Computed values

| compound | symmetry | case | method | remark | result |
|---|---|---|---|---|---|
| BaYAgSTe₂ | Cmcm | - | r2SCAN | - | transverse wave speed cT in a polycrystalline solid 2.133 km/s; Debye temperature from elastic constants 227.9 K |
| CsLaIn2Br6 | R3 | - | PBEsol | - | formation energy per atom -1.5 eV atom⁻¹ |
| L21 HfCo₂Ga | - | -3% axial strain along [111] at fixed cross-section | MACE-MPA-0 (machine-learned potential) | without LO-TO splitting | maximum zone-center phonon frequency (no LO-TO splitting) 240 1/cm |
| Ag₂ZnPbTe₄ | I4̄ | - | LDA | doubtful: it includes the strain energy of another functional's geometry | formation energy per atom -0.1 eV atom⁻¹ |
| Cu₂AgC₃N₃S₃ | Cm | - | r2SCAN-L | - | cell volume per atom 19 A^3/atom |
| HfGeN2O | I4mm | on the lattice of HfZrN2O | vdW-DF-cx | - | near-Fermi-level density of states (DOS, window half-width ≈ 0.2 eV) 0.075 states/eV per atom |
| RbZnP | P6₃/mmc | - | SCAN | doubtful | conduction-band effective mass 0.18 m_0 |
| NaLiGeF6 | P312 | - | r2SCAN | - | static dielectric constant 5 |